Simulation summary

| Crystal | System | Method | Remark | log10 of the high-pressure-limit rate constant (cm³ molecule⁻¹ s⁻¹) at 100 °C | log10 of the high-pressure-limit rate constant (cm³ molecule⁻¹ s⁻¹) at 200 °C | log10 of the high-pressure-limit rate constant (cm³ molecule⁻¹ s⁻¹) at 300 °C | log10 of the high-pressure-limit rate constant (cm³ molecule⁻¹ s⁻¹) at 400 °C |
|---|---|---|---|---|---|---|---|
| homogeneous gas reaction HfF4 + SiHCl → Hf(SiHClF)F3 (bond insertion) | - | transition-state theory with Eckart tunneling on PW6B95-D3(BJ)//ωB97X-D3(BJ) | the same calculation in ωB97M-V missed its lab check on rates; in ωB97M-V at 300 °C it's limited by collisions, so only an upper bound; overstated, as the saddle lies below the reactants; may be far slower at low pressure | -9.5 | -9.5 | -9.4 | -9.4 |
| gas-phase formation of IrCl2F4 and HF from IrClF5 and HCl by protonolysis | - | transition-state theory with Eckart tunneling on r²SCAN-D4//ωB97X-D3(BJ) | the same calculation in ωB97M-V missed its lab check on rates; one step's saddle wasn't found in DFT; strong spin-orbit coupling is left out | -30.2 | -26.3 | -23.8 | -22.0 |
| the gas-phase abstraction Ni(acac)2 + NH2 → Ni(CH3C(O)CHC(CH2)O)(acac) + NH3 | acac: acetylacetonate | transition-state theory with Eckart tunneling on r²SCAN-D4//ωB97X-D3(BJ) | not checked against measurements; a ground state's spin is unsure | -14.2 | -14.2 | -14.1 | -14.0 |
| gas-phase ligand exchange via proton transfer Ti(CH3)Cl3 + HN(CH3)2 → Ti(N(CH3)2)Cl3 + CH4 | - | transition-state theory with Eckart tunneling on PBE0-D3(BJ)//ωB97X-D3(BJ) | the same calculation in ωB97M-V missed its lab check on rates | -20.0 | -19.1 | -18.4 | -17.8 |
| the gas-phase addition Mo((CH3)3CN)2Cl2 + NH3 → Mo((CH3)3CNH)((CH3)3CN)(NH2)Cl2 | - | transition-state theory with Eckart tunneling on PW6B95-D3(BJ)//ωB97X-D3(BJ) | not checked against measurements; may be far slower at low pressure | -25.8 | -23.5 | -21.9 | -20.7 |
| gas-phase silylation Mo(CH2CHCH2)Cp(CO)2 + SiH2Cl2 → Mo(SiHCl2)Cp(CO)2 + CH3CHCH2 | - | transition-state theory with Eckart tunneling on ωB97M-V//ωB97X-D3(BJ) | not checked against measurements; part of the path wasn't followed, so the barrier may be higher | -28.1 | -25.3 | -23.4 | -22.1 |
| gas-phase formation of GaI3 and C2H6 from Ga(C2H5)I2 and HI by protonolysis | - | transition-state theory with Eckart tunneling on PW6B95-D3(BJ)//ωB97X-D3(BJ) | the same calculation in ωB97M-V missed its lab check on rates | -20.2 | -18.9 | -18.0 | -17.4 |
| oxidative addition Rh(CH2CHCH2)(CO)2(g) + HBr(g) → RhH(CH2CHCH2)Br(CO)2(g) | - | transition-state theory with Eckart tunneling on r²SCAN-D4//ωB97X-D3(BJ) | the same calculation in ωB97M-V missed its lab check on rates; may be far slower at low pressure | -18.2 | -17.2 | -16.5 | -16.0 |
| gas-phase formation of SiH2ClOCH2CH3 and HCl from SiH2Cl2 and CH3CH2OH by protonolysis | - | transition-state theory with Eckart tunneling on ωB97M-V//ωB97X-D3(BJ) | this method missed its lab check on rates; part of the path wasn't followed, so the barrier may be higher | -19.4 | -18.5 | -17.8 | -17.3 |
| gas-phase ligand-exchange reaction RuCl4 + SiH(CH3)3 → RuHCl3 + SiCl(CH3)3 | - | transition-state theory with Eckart tunneling on PW6B95-D3(BJ)//ωB97X-D3(BJ) | not checked against measurements; a ground state's spin is unsure | -18.7 | -17.8 | -17.3 | -16.8 |
| gas-phase formation of NbF3I2 and HF from NbF4I and HI by protonolysis | - | transition-state theory with Eckart tunneling on PW6B95-D3(BJ)//ωB97X-D3(BJ) | the same calculation in ωB97M-V missed its lab check on rates | -19.4 | -18.2 | -17.4 | -16.8 |
| gas-phase protolysis Nb((CH3)3CN)(N(CH3)2)3 + (CH3)3CNH2 → Nb((CH3)3CNH)((CH3)3CN)(N(CH3)2)2 + HN(CH3)2 | - | transition-state theory with Eckart tunneling on PBE0-D3(BJ)//ωB97X-D3(BJ) | the same calculation in ωB97M-V missed its lab check on rates | -18.0 | -17.7 | -17.5 | -17.3 |
| gas-phase reaction WCl5 + cyclo[OSiH2OSiH2OSiH2OSiH2] → W(OSiH2OSiH2OSiH2OSiH2Cl)Cl4 | second reactant: a molecular model of a siloxane ring of four Si; surface modeled: silica | transition-state theory with Eckart tunneling on ωB97M-V//ωB97X-D3(BJ) (ωB97X-V for some structures) | not checked against measurements; strong spin-orbit coupling is left out | -19.6 | -18.8 | -18.2 | -17.8 |
| homogeneous gas-phase silylation step W(CH3)6 + Si2H6 → W(SiH3)(CH3)5 + SiH3CH3 | - | transition-state theory with Eckart tunneling on r²SCAN-D4//ωB97X-D3(BJ) | not checked against measurements; part of the path wasn't followed, so the barrier may be higher | -37.7 | -33.3 | -30.5 | -28.5 |
| gas-phase ligand exchange TaCp(CO)4 + AlCl3 → TaCl(CO)4 + AlCpCl2 | - | transition-state theory with Eckart tunneling on PBE0-D3(BJ)//ωB97X-D3(BJ) | not checked against measurements | -27.8 | -23.7 | -21.5 | -20.5 |
| gas-phase ligand exchange via proton transfer ZrF4 + CH3CH(CH3)OH → Zr(CH3CH(CH3)O)F3 + HF | - | transition-state theory with Eckart tunneling on r²SCAN-D4//ωB97X-D3(BJ) | the same calculation in ωB97M-V missed its lab check on rates; overstated, as the saddle lies below the reactants | -14.2 | -13.8 | -13.9 | -14.1 |